DFT results

At the PET-OMat-S (machine-learned potential) level, MnCrCo2Ge2 (C2/m) shows a ΔH_mix relative to MnCoGe (P63/mmc) and CrCoGe (P63/mmc) of 1.391 meV/atom.